Computed values

r²SCAN gives a (100)-oriented surface of intermetallic Ta11Ru (Immm) (Ta11Ru-terminated, with Ta11Ru beneath) a direction-averaged surface stress (tensile positive) of 3.0 N/m.
r²SCAN+rVV10 predicts that a (001)-oriented surface of SnN2Se2 (C2/m) (N-terminated, with N beneath, from the bulk band edges) has an E_vac − E_CBM of 5.25 eV.
r²SCAN+rVV10 predicts that RaAu2F12 (radium gold fluoride) (P-4m2) has an E_exf of 10.6 meV Å⁻², an exfoliation energy per atom of 28 meV/atom, an IE (monolayer) of 10.47 eV and a depth of the monolayer conduction band minimum below the vacuum level of 7.66 eV.
r²SCAN+U gives a (210)-oriented surface of CoSb2O4 (P42/m) (terminated by 2 O (out of SbO2), with Sb (out of SbO2), Sb (out of SbO2), O, O (out of SbO2) and 2 Co beneath, from the bulk band edges) an E_vac − E_CBM of 3.92 eV.
r²SCAN+rVV10 with HSE06 band edges gives an I_Se center in γ-InSe (R3m) (3a position (0, 0, 0.28), optimal growth conditions for forming this defect) a defect formation energy at mid-gap of 0.70 eV.
r²SCAN predicts that the (11-2) surface of MgMo2O7 (P21/c) (ending in O (out of 3 O) over O (out of MoO2), half a plane of O, O, MoO (out of MoO2), MoO, 2 O (out of 3 O) and MgO) has an E_surf of 0.35 J m⁻².
r²SCAN gives a (01-12)-oriented surface of Ti8C5 (titanium carbide) (R-3m) (Ti4C2-terminated, with Ti4C3 beneath) a vacuum work function of 3.62 eV.
r²SCAN+rVV10 gives Ba2IrGe (barium iridium germanide) (R3m) a layer thickness between outermost atomic planes of 4.11 Å, a strain ε of the layer when freed from the bulk of 1.6 %, an interlayer spacing in the crystal of 8.91 Å and a closest interlayer contact distance of 5.21 Å.